hexagonal LaBr3 (space group P63/m) by r²SCAN → theoretical density 4.94 g/cm³, energy relative to competing phases -254 meV per atom, crystal binding energy relative to isolated atoms 4.28 eV/atom; vs experiment: density 5.057 g/cm³ (298 K), cohesive energy 4.32 eV per atom (heats of formation)